Calculated properties

When the reaction SiCl3CH3* → SiCl2CH3* + Cl* on Mo(110) is calculated with rev-vdW-DF2 (remark: this method missed its lab check; the saddle is mainly another motion than the bond's breaking), the forward activation barrier from the adsorbed reactant is 0.22 eV and the transition-state level on the energy profile, with the gas-phase reactant as zero is -0.47 eV.
When the reaction CH3CH2NHCH3* → CH3CHNHCH3* + H* on Ni-terminated δ-Ni2Si(100) (axes b < a < c) is calculated with r2SCAN+rVV10//rev-vdW-DF2 (remark: the same calculation in rev-vdW-DF2 missed its lab check), the forward activation barrier from the adsorbed reactant is 1.12 eV and the transition-state level on the energy profile, with the gas-phase reactant as zero is -0.65 eV.
We ran r2SCAN+rVV10//rev-vdW-DF2 on the reaction CH4* → CH3* + H* on Rh(111) precovered with 6.0 CH3 per nm² (1.01 nm² cell) (remark: the same calculation in rev-vdW-DF2 missed its lab check on clean surfaces' barriers; the search may have missed a lower arrangement of the layer; the slab's lower magnetic state isn't used) and found that its forward activation barrier from the adsorbed reactant is 0.85 eV, its reverse activation barrier from the separately adsorbed products is 0.78 eV, its transition-state level on the energy profile, with the gas-phase reactant as zero is 0.64 eV and its change in apparent activation energy relative to the clean surface, both measured from the gas phase is 0.27 eV.
We ran optB88-vdW//rev-vdW-DF2 on the decomposition of surface-bound CHC(O)CHCC(C)CC to surface-bound CCC(C)CCHC(C)O and hydrogen adatom on Ru(10-11) (remark: the same calculation in rev-vdW-DF2 missed its lab check) and found that its forward activation barrier from the adsorbed reactant is 0.70 eV.
We ran optB88-vdW//rev-vdW-DF2 on the reaction Ir(MeCp)(cod)* → Ir(cyclo[C(CH2)CHCHCHCH])(cod)* + H* on Ir(111) precovered with 1.2 (MeCp) per nm² (1.61 nm² cell, cod: 1,5-cyclooctadiene) (remark: the same calculation in rev-vdW-DF2 missed its lab check on clean surfaces' barriers) and found that its forward activation barrier from the adsorbed reactant is 1.05 eV.
When the dissociation step *CH2NH → *CH2 + *NH on the (111) facet of Pt is calculated with r2SCAN+rVV10//rev-vdW-DF2 (remark: the same calculation in rev-vdW-DF2 missed its lab check), the forward activation barrier from the adsorbed reactant is 1.84 eV and the transition-state level on the energy profile, with the gas-phase reactant as zero is -0.07 eV.
We ran RPBE//rev-vdW-DF2 on Sc(C2H5)Cl2(ads) → Sc(C2H4)Cl2(ads) + H(ads) on Al3Sc(111) with mixed Al/Sc termination (remark: the barrier may be too low, as DFT didn't follow the whole path) and found that its forward activation barrier from the adsorbed reactant is 0.79 eV.
When the reaction CHNH* → CH* + NH* on Ni(111) is calculated with RPBE//rev-vdW-DF2, the forward activation barrier from the adsorbed reactant is 0.93 eV.
When SiCl2I(ads) → SiClI(ads) + Cl(ads) on Si-terminated TaSi2(10-12) is calculated with RPBE//rev-vdW-DF2, the forward activation barrier from the adsorbed reactant is 0.16 eV.
We ran optB88-vdW//rev-vdW-DF2 on AlH(CH3O)(ads) → Al(CH3O)(ads) + H(ads) on Al-terminated Al3Ta(110) (remark: the same calculation in rev-vdW-DF2 missed its lab check; the saddle is mainly another motion than the bond's breaking; the top lies below the separated reactants or products) and found that its forward activation barrier from the adsorbed reactant is 0.79 eV.
When the reaction TiCpN* → TiN* + (Cp)* on N/Ti-terminated TiN(100) is calculated with RPBE//rev-vdW-DF2, the forward activation barrier from the adsorbed reactant is 2.00 eV.
We ran RPBE//rev-vdW-DF2 on C2* decomposition to 2 C* over cobalt (0001) and found that its forward activation barrier from the adsorbed reactant is 1.64 eV.
When the reaction TiH(N(CH3)2)2Cl* → Ti(N(CH3)2)2Cl* + H* on Al-terminated γ-TiAl(110) is calculated with rev-vdW-DF2 (remark: this method missed its lab check), the forward activation barrier from the adsorbed reactant is 0.29 eV.
We ran RPBE//rev-vdW-DF2 on the process Mo(NH3)Cl(a) → Mo(HCl)(NH2)(a) on a β-Mo2N(001) slab terminated by Mo/N (remark: only an estimate, as no saddle converged) and found that its forward activation barrier from the adsorbed reactant is 2.02 eV.
When the fragmentation of surface-bound CCN into surface-bound CN and a carbon adatom on the silicon-terminated (011) face of MnP-type RhSi (axes chosen so that b < a < c) is calculated with optB88-vdW//rev-vdW-DF2 (remark: the same calculation in rev-vdW-DF2 missed its lab check), the forward activation barrier from the adsorbed reactant is 1.91 eV.
We ran optB88-vdW//rev-vdW-DF2 on the elementary step *PH → *H + *P on the Si-terminated tetragonal MoSi2(112) surface (remark: the same calculation in rev-vdW-DF2 missed its lab check; the surface itself rearranges; the barrier may be too low, as DFT didn't follow the whole path) and found that its forward activation barrier from the adsorbed reactant is 0.23 eV.
We ran optB88-vdW//rev-vdW-DF2 on Ti(CH3)Cl3* → Ti(CH3)Cl2* + Cl* on C49 TiSi2(021) (Si-terminated, a < c < b setting) (remark: the same calculation in rev-vdW-DF2 missed its lab check; DFT didn't follow the whole path) and found that its forward activation barrier from the adsorbed reactant is 0.14 eV and its transition-state level on the energy profile, with the gas-phase reactant as zero is -0.43 eV.
We ran r2SCAN+rVV10//rev-vdW-DF2 on splitting of Al(CH2CHCH2)(CH3)* into Al(CH3)* + CH2CHCH2* on the mixed aluminum/rhodium-terminated RhAl(110) surface (remark: the same calculation in rev-vdW-DF2 missed its lab check) and found that its forward activation barrier from the adsorbed reactant is 0.09 eV.